[r²SCAN+rVV10] amorphous SiO2 with 4.1 OH per 100 Å² of surface, reaction C8H11O2Si* + H2 → C8H12O2Si + H* at a full inhibitor layer of trimethoxy(phenyl)silane (bound by SiPh(OMe)3 + H* → SiC8H11O2* + CH4O; 2.1 per nm²), 1.45 nm² cell (remark: one patch of a glass that a learned potential made; the slab has a lower form): bond distance of the new H-O bond in the final state = 0.97 angstrom